P substituting for Se (P_Se) (5-fold site) in Fe2 K1 Rb1 Se4 in #5 (1/16 substitution) was studied in r²SCAN, where its substitution energy equals 1.9 eV.

Zr substituting for In (Zr_In) in delafossite silver indium oxide in #166 (1/7 substitution) was studied in r²SCAN, where its substitution energy equals -4.3 eV.

Within HSE06, the (101) surface of LaTa2Fe3 in P4/mmm (11.6 Å film) is found to have a computed band gap E_g of 0.0 eV.

Au2 Cs1 F7 in #15 was studied in HSE06, where its unit-cell parameter a equals 11.56 Å, its b-axis lattice constant equals 11.02 Å, its lattice constant c equals 7.688 Å, its calculated density equals 5.341 g cm⁻³, its average nearest-neighbor distance ⟨d_NN⟩ equals 2.032 Å and its lattice parameter β (conventional cell) equals 123.0 deg.

Pd substituting for Ir (Pd_Ir) (next to 6 Ga and 7 Ir) in Ga1 Ir2 in #10 (1/16 substitution) was studied in HSE06, where its substitution energy equals -0.4 eV.

The (001) surface of MnFe2 in Fmmm (17.9 Å film) was studied in PBEsol, where its magnetization M equals 1.7 μB per atom.

a Mo1 Ta2 W4(010) slab in #8 (d_slab = 4.5 Å) was studied in PBEsol, where its surface formation energy equals 3.3 J m-2.

Neutral antisite Ni on the Ta sublattice (Ni_Ta) in Ni1 Si1 Ta1 in #62 (pure-element reservoirs, 24-atom supercell) was studied in PET-OMat-S (machine-learned potential), where its defect formation enthalpy ΔH_f equals 1.5 eV.

Gd1 Pd1 Sb1 in #186 was studied in PBEsol, where its unit-cell parameter a equals 4.559 Å, its lattice constant c equals 7.357 Å, its calculated density equals 9.668 g cm⁻³, its average nearest-neighbor distance ⟨d_NN⟩ equals 2.798 Å and its shortest interatomic distance d_min equals 2.728 Å.

YScAsTe in Cm was studied in HSE06, where its atomic volume equals 25 Å³ per atom.

Cd substituting for Al in HfRh4Zn2Al in P4/mmm (1 in 4) was studied in PBEsol, where its substitution energy equals 2.2 eV.

Co1 Rh3 Sb8 in #1 was studied in r²SCAN, where its mean bond length at the Co site for 6-fold coordination equals 2.574 Å.

Within MS-B86bl, Mg substituting for Cu (Mg_Cu) in Cu1 La1 Sr1 Te3 in #63 (1/6 substitution) (remark: doubtful: it includes the strain energy of another functional's geometry) is found to have a substitution energy of -0.4 eV.

Within r²SCAN+SOC, W substituting for Hf (W_Hf) in Hf4 N4 Zr1 in #87 (1/16 substitution) (remark: doubtful: it includes the strain energy of another functional's geometry) is found to have a substitution energy of 3.2 eV.

Within HSE06, a neutral P interstitial in InAl3PAs3 in Pm (32-atom cell, from the pure elements) (remark: doubtful: it includes the strain energy of another functional's geometry) is found to have a defect formation enthalpy ΔH_f of 3.2 eV.

Within HSE06, the neutral N vacancy (V_N) in La1 N1 O2 Sc2 in #164 (24-atom host supercell) is found to have a D(E) averaged from about 0.4 eV below to about 0.4 eV above E_F of 0.270 states/eV per atom.

Neutral antisite Ga on the Mn sublattice (Ga_Mn) in Co2 Ga2 Ir1 Mn2 Pt1 in #115 (pure-element reservoirs, 32-atom supercell) was studied in PET-OMat-S (machine-learned potential), where its defect formation enthalpy ΔH_f equals -0.1 eV.

Within PBEsol, the neutral Cu vacancy (V_Cu) in Ba2 Cu1 F6 in #64 (pure-element reservoirs, 36-atom supercell) is found to have a defect formation enthalpy ΔH_f of 2.8 eV.

The neutral Se vacancy (V_Se) (site 2 of 3) in Pb5 S1 Se3 Te1 in #8 (30-atom host supercell) was studied in HSE06, where its computed widest band gap in the vicinity of the Fermi level equals 0.569 eV and its computed HOMO-LUMO energy gap ΔE_HL equals 0.569 eV.

Ag1 Pt1 Ru2 in #160 was studied in PBEsol, where its bulk elastic modulus equals 241 GPa.

Tl substituting for Ga (Tl_Ga) (5-fold site) in Ga3 In4 Sr1 in #123 (1/12 substitution) was studied in HSE06, where its D(E) averaged from about 0.4 eV below to about 0.4 eV above E_F equals 0.302 states/eV per atom.

an ordered Mg0.5Cd0.5S(11-20) slab in #160 (d_slab = 8.1 Å) was studied in r²SCAN+D3(BJ)-ATM, where its surface formation energy equals 0.6 J m-2.

Within r²SCAN, Si substituting for Ge (Si_Ge) (9-fold site) in Ge4 La1 Rh6 in #187 (8.33% Si-doped) is found to have a unit-cell parameter a of 7.165 Å, a lattice constant c of 3.872 Å, an average of the 9 shortest interatomic distances from the doping site of 2.477 Å and an atomic volume change ΔΩ/Ω_0 of -0.589 %.

A neutral B vacancy in Al6BAs7 in R3m (56-atom cell) was studied in r²SCAN (remark: doubtful: the result may have an error that comes from the set-up or the analysis), where its mean radial shift ⟨Δr⟩ of the defect's first neighbours (negative if inward) equals -0.393 Å.